Computed values

With ωB97M-V//ωB97X-D3(BJ), we obtain for the gas-phase electron-impact dissociative ionization IrOF + e⁻ → F⁺ + IrO + 2e⁻ (remark: not checked against measurements; a ground state's spin is unsure) a thermochemical threshold energy at 0 K of 22.56 eV.
Calculations on the gas-phase dissociative electron attachment e⁻ + MgH(OMe) → Mg(OMe)⁻ + H with ωB97M-V//ωB97X-D3(BJ) (remark: not checked against measurements) yield a thermochemical threshold energy at 0 K of 1.83 eV.